formula & method & remark & Γ$_{ex}$ per path for adatom exchange with a surface atom at 25 °C [s⁻¹] & Γ$_{ex}$ per path for adatom exchange with a surface atom at 100 °C [s⁻¹] & Γ$_{ex}$ per path for adatom exchange with a surface atom at 250 °C [s⁻¹] & Γ$_{ex}$ per path for adatom exchange with a surface atom at 400 °C [s⁻¹] \\
\hline
single adsorbed gold atom on (111)-oriented aluminum strained 1.5% in biaxial tension & transition-state theory on RPBE with r2SCAN+rVV10's prefactor & not checked against measurements; the prefactor is assumed, and may be tenfold off & 20000 & 780000 & 4.9e+07 & 4.9e+08 \\